When the (100) surface plane of ZrTiN [Pmn21] (t_film = 7.9 Å) is calculated with GGA-PBE, the surface energy is 2.23 J/m2.

When the (11-20) surface plane of Al2NP [R3m] (t_film = 5.2 Å) is calculated with HSE, the ionization energy is 5.74 eV.